Simulation summary

- In2Mg2Co in P4/mmm, no. 123: DFT (r2SCAN) (remark: doubtful: the cell and its end members may not have kept one structure) formation energy referenced to the Pm-3m phases of CoIn4 and CoMg4 -70.47 meV/atom